Simulation summary

Crystal	Theory	Remark	Hopping rate per path in the easiest direction at 25 °C [s⁻¹]	Hopping rate per path in the easiest direction at 100 °C [s⁻¹]	Hopping rate per path in the easiest direction at 250 °C [s⁻¹]
a single Bi adatom on Al(111)	transition-state theory on PBEsol with r²SCAN+rVV10's prefactor	the same calculation in r2SCAN+rVV10 missed its lab check on barriers	2.5e+09	8.9e+09	3.8e+10